At the r²SCAN+rVV10 level, trigonal CoPtCu4(11-20) surface in No. 164 (d_slab = 7.8 Å) shows a density of states within about 0.2 eV of the Fermi energy of 0.502 states/eV per atom, a degree of spin polarisation around EF of -8.75 % and a max. atomic spin moment ms of 2.065 μB. At the r²SCAN+SOC level, hexagonal Ca2Pd(10-10) surface in No. 189 (d_slab = 13.6 Å) shows a density of states within about 0.2 eV of the Fermi energy of 0.460 states/eV per atom. According to vdW-DF2, monoclinic CrAs2(1 0 0) surface in No. 12 (d_slab = 15.3 Å) has a density of states within about 0.2 eV of the Fermi energy of 0.539 states/eV per atom, a degree of spin polarisation around EF of -13.62 % and a max. atomic spin moment ms of 1.254 μB. At the HSEsol level, tetragonal VNi2Ga(1 0 0) surface in No. 139 (d_slab = 7.8 Å) shows a density of states within about 0.2 eV of the Fermi energy of 0.542 states/eV per atom. According to optPBE-vdW, ζ-Ti4N3(11-20) surface (d_slab = 5.9 Å) has a density of states within about 0.2 eV of the Fermi energy of 0.750 states/eV per atom. At the LDA level, L21 TiCu2Al(1 1 0) surface (d_slab = 8.4 Å) shows a density of states within about 0.2 eV of the Fermi energy of 0.647 states/eV per atom. At the PBEsol level, orthorhombic Y3Si(0 1 0) surface in No. 62 (d_slab = 9.0 Å) shows a density of states within about 0.2 eV of the Fermi energy of 1.226 states/eV per atom. At the HSE06 level, orthorhombic La2PdAs(0 0 1) surface in No. 63 (d_slab = 8.7 Å) shows a density of states within about 0.2 eV of the Fermi energy of 0.671 states/eV per atom. At the HSE12 level, orthorhombic V3GaC(1 1 0) surface in No. 63 (d_slab = 5.7 Å) shows a density of states within about 0.2 eV of the Fermi energy of 0.489 states/eV per atom. At the HSE06 level, a film, in (100) orientation, of PdAu2Sn6 (slab thickness of about 10 Å, indexed in the ordered cell, Sn atoms nearest the surface replaced with Ge) (remark: doubtful) shows a density of states within about 0.2 eV of the Fermi energy of 0.459 states/eV per atom. According to HSE06, tetragonal PtHg(1 1 0) surface in No. 123 (d_slab = 16.8 Å) (remark: doubtful) has a density of states within about 0.2 eV of the Fermi energy of 0.240 states/eV per atom. At the vdW-DF3-opt1 level, orthorhombic TaSi2C3(1 1 0) surface in No. 36 (d_slab = 14.7 Å) shows a density of states within about 0.2 eV of the Fermi energy of 0.332 states/eV per atom.